With HISS, we obtain for Zr on Hf's site next to a vacancy of O in monoclinic HfO2 (P21/c) (on the O site with 4 Hf neighbours at a mean 2.20 Å, net spin 1 μB at charge -1 and 0 μB at charge -2) (remark: the spin is unsure; the host also self-traps holes; such values missed their lab check) a PL FWHM (0 K, hole capture, initial charge -2) of 0.47 eV.
Calculations on Fe_Al in α-Al2O3 (total magnetic moment 5 μB for q = 0 and 4 μB for q = -1) with HSE (remark: such values missed their lab check) yield a spectral width of the emission at T = 0 K (e⁻ capture, initial q = 0) of 0.73 eV and a PL FWHM (0 K, hole capture, initial charge -1) of 0.73 eV.
With HSE, we obtain for S_Si in Si (total magnetic moment 0 μB for q = +2 and 1 μB for q = +1) (remark: such values missed their lab check) a spectral width of the emission at T = 0 K (e⁻ capture, initial q = +2) of 0.08 eV and a PL FWHM (0 K, hole capture, initial charge +1) of 0.08 eV.
Calculations on N on Ga's site in wurtzite GaN (P63mc) (net spin 0 μB at charge +2 and 1 μB at charge +1, in a metastable form at charge +1) with DD-r2SCAN (remark: a lower electronic state was found; such values missed their lab check) yield a spectral width of the emission at T = 0 K (e⁻ capture, initial q = +2) of 0.41 eV.
Calculations on the H_i-Hf_Si complex in α-quartz SiO2 (total magnetic moment 0 μB for q = +1 and 1 μB for q = 0) with r²SCAN (remark: one charge is never the lowest (negative U); such values missed their lab check) yield a PL FWHM (0 K, hole capture, initial charge 0) of 0.69 eV.
Calculations on Fe_i in beta-Si3N4 (spin-polarized, total moment 3 μB at charge state -1 and 2 μB at charge state -2, not the lowest-energy structure but a metastable one at charge state -2) with r²SCAN (remark: such values missed their lab check) yield a PL FWHM (0 K, hole capture, initial charge -2) of 0.49 eV.
With DD-r2SCAN, we obtain for Ta_i in 4H-SiC (total magnetic moment 1 μB for q = +4 and 0 μB for q = +3) (remark: the same atoms are lower as another defect; an unsure charge correction; such values missed their lab check) a spectral width of the emission at T = 0 K (e⁻ capture, initial q = +4) of 0.34 eV.